formula & symmetry & case & method & remark & result \\
\hline
trigonal ordered BeHg0.5Zn0.5Te2 & P3m1 & (11-20) facet, 10.4 Å slab & DFT-PBEsol & - & surface energy γ 0.19 J/m² \\
tetragonal ordered Hg$_{0.5}$Zn$_{0.5}$O & I$\bar{4}$2d & Hg-site In (In$_\text{Hg}$), 1 in every 8 substituted & hybrid DFT (HSE06) & doubtful: it includes the strain energy of another functional's geometry & ΔE$_{sub}$ -3.16 eV \\
monoclinic HfY$_5$P$_6$ & C2/m & (010) surface, 5.9-Å-thick slab & DFT-PBEsol & - & calculated energy band gap 0.00 eV \\
FrCoF3 & P63/mmc & neutral Fr vacancy, 30-atom cell & TASK & - & calculated ε(lowest unoccupied) − ε(highest occupied) 0.000 eV \\
tetragonal CuHfSi$_2$ & P4/nmm & - & DFT-PBEsol & - & DOS near E$_F$ (about ±0.2 eV) 0.405 states/eV per atom \\
Ti5Co6Cu & Immm & (001) surface, 6.0 Å film & EAM (force field) & - & surface energy γ 1.77 J/m² \\
tetragonal Co$_5$Hf$_4$Y & P4/mmm & (101) surface, 9.2-Å-thick slab & DFT (r2SCAN) & - & average nearest-neighbor distance 2.625 Å; slab thickness d between the centres of the outermost atoms 8.616 Å; minimum interatomic distance 2.482 Å \\
cubic W$_2$VNb & F$\bar{4}$3m & - & optB88-vdW & - & DOS near E$_F$ (about ±0.4 eV) 0.855 states/eV per atom \\
Lu3Ru2Ge3 & Cmcm & (010) surface, 10.5 Å film & DFT (r2SCAN) & - & average nearest-neighbor distance 2.629 Å; slab thickness d between the centres of the outermost atoms 8.470 Å; minimum interatomic distance 2.436 Å \\
FeB4O7 & Cmcm & Mn substituting for Fe, 1 in 4 & GAM & - & net μ$_{spin}$ per cell 17 Bohr magnetons; largest local magnetic moment (spin contribution) 4.574 Bohr magnetons \\
tetragonal Ag$_4$LaMg$_5$ & P4/mmm & neutral antisite Ag on the Mg sublattice (Ag$_\text{Mg}$) (site 2 of 3), calculated in a cell of 40 atoms & DFT (LDA) & - & DOS near E$_F$ (about ±0.4 eV) 0.420 states/eV per atom \\
cubic GaCuPdHf & F$\bar{4}$3m & Hf-site Mo (Mo$_\text{Hf}$), 1 in every 8 substituted & DFT (r2SCAN) & - & lattice parameter a 6.250 Å; mean dopant–neighbour distance over the 8 closest atoms 2.657 Å; ΔV/V (per-atom volumes) -1.038 % \\
hexagonal Ni$_2$YCaAs$_2$ & P6$_3$/mmc & Ni-site Zn (Zn$_\text{Ni}$), 1 in every 12 substituted & DFT (r2SCAN) & - & DOS near E$_F$ (about ±0.4 eV) 0.449 states/eV per atom \\
Zr6RuSi2 & P-62m & - & DFT-PBEsol & - & DOS near E$_F$ (about ±0.4 eV) 0.964 states/eV per atom; Hill-averaged shear modulus G$_H$ 50.83 GPa; polycrystalline Young's modulus (Hill) 135.3 GPa; stiffness matrix element C11 208.9 GPa; stiffness matrix element C12 78.59 GPa; stiffness matrix element C13 119.0 GPa \\
BaPt4In6 & I-42m & (001) surface, 10.0 Å film & optB88-vdW & - & calculated energy band gap 0.00 eV \\
monoclinic Bi$_2$Ba$_2$O$_2$Te$_3$ & C2/m & neutral vacancy on the Te sublattice (V$_\text{Te}$) (6-fold site), relative to the pure elements, supercell of 27 atoms & DFT-PBEsol & - & formation energy 1.88 eV \\